Compound & Space group & Case & Method & Energy released on O2 uptake [eV per molecule] & O2 mass uptake (step 1) [%] \\
\hline
Na3Cu4S4 & P2/m & species: O2 & r²SCAN+rVV10 & 4.86 & 11.3 \\
Ca4MgRh6Sb6 & Im-3m & species: O2 & r2SCAN meta-GGA & 10.13 & 0.9 \\
1T-VS2 & - & species: O2 & r2SCAN meta-GGA & 4.97 & 12.2 \\
PaWBeB & P212121 & species: O2 & r2SCAN meta-GGA & 11.50 & 3.7 \\